| compound | symmetry | system | method | remark | result |
|---|---|---|---|---|---|
| TiNi2Al5 | I4/mmm | neutral Al vacancy (13-fold site), 32-atom cell | r2SCAN meta-GGA | - | near-Fermi-level density of states (DOS, window half-width ≈ 0.4 eV) 0.406 states/eV per atom |
| RbVP2S7 | C2 | neutral V interstitial, 33-atom cell | r2SCAN+D3(BJ)-ATM | - | calculated largest eigenvalue gap in the neighborhood of the Fermi level 0.552 eV; calculated energy separation between the highest filled and lowest empty states 0.552 eV |
| ScCrO3 | Pnma | neutral Cr vacancy, 40-atom cell | r2SCAN meta-GGA | not the ground state | mean outward displacement of first-shell atoms from the defect site 0.136 angstrom; max. displacement of host atoms 0.242 angstrom |
| ordered Hf0.5Ti0.5SSe | P2/m, #10 | - | rev-vdW-DF2 | - | average volume per atom 21.9 Å³ per atom |
| Ti2VSn2S10 | C2/m | - | r2SCAN+D3(BJ) | - | maximum spin magnetic moment on a single atom 1.062 μB |
| ordered Rb0.5Li0.5HBr2 | I222, #23 | - | r2SCAN meta-GGA | - | Debye temperature ΘD from the average sound velocity 150.3 K |
| Au3In2Bi2 | C2/m | - | HSE06 hybrid DFT | - | near-Fermi-level density of states (DOS, window half-width ≈ 0.2 eV) 0.350 states/eV per atom |
| B4 Mn1 Y1 | Pbam, #55 | Ni_Mn defect, 1 out of 8 | DFT (PBEsol) | - | near-Fermi-level density of states (DOS, window half-width ≈ 0.4 eV) 0.350 states/eV per atom; spin polarization near the Fermi level -5.04 %; total spin magnetic moment of the cell 6.894 μB; maximum spin magnetic moment on a single atom 1.444 μB |